Simulation summary

DFT-PBEsol predicts that MnFe3Ni12 [#123] (-1.6% biaxial strain in the (001) plane) has a cell volume per atom of 10.5 Å³/atom.
PET-OMat-S (machine-learned potential) gives Hf2WMo2C5 [#166] (-3% biaxial strain in the (0001) plane) a cell volume per atom of 10.8 Å³/atom.